transition-state theory on r2SCAN+rVV10 (no better than guessing on published processes) predicts that the initial uptake of (benzene)(1,3-cyclohexadiene)ruthenium after the inhibitor acetic acid (100 Pa; a full layer wherever it stays) on bare TiN(100) versus amorphous SiO2 with 4.1 OH per nm² (p_precursor = 10 Pa) (remark: this method missed its lab check on sticking probabilities; first steps on ideal surfaces, not a film's selectivity; one patch of a glass that a learned potential made; the slab has a lower form; this approach missed its lab check on selectivity; uptake on SiO2 may be too low; uptake on TiN(100) is rough) has a log₁₀ of the uptake selectivity ratio, TiN(100) over SiO2, at 150 °C of -23.2.